Q: What does DFT-r2SCAN give for ruthenium monosilicide (RuSi) in Pm-3m (pure shear stress on the (123) plane in the [11-1] direction)?
A: The ε_⊥ (normal to the slip plane) at shear strain γ = 1.4% is 0.3 %, the ε_⊥ (normal to the slip plane) at shear strain γ = 3.5% is 0.8 %, the ε_⊥ (normal to the slip plane) at shear strain γ = 7% is 1.7 % and the ε_⊥ (normal to the slip plane) at shear strain γ = 10.5% is 3.0 %.

Q: What does DFT-r2SCAN give for zirconium nitride (ZrN) in Fm-3m (isotropic in-plane tensile strain, (100) orientation, out-of-plane lattice spacing optimized) (remark: past the first instability in r2SCAN)?
A: The ε_zz at ε_xx = ε_yy = 10% is -3.5 %, the ε_zz at ε_xx = ε_yy = 12% is -4.1 %, the ε_zz at ε_xx = ε_yy = 14% is -4.8 %, the ε_zz at ε_xx = ε_yy = 16% is -5.3 %, the ε_zz at ε_xx = ε_yy = 18% is -5.8 % and the ε_zz at ε_xx = ε_yy = 20% is -6.4 %.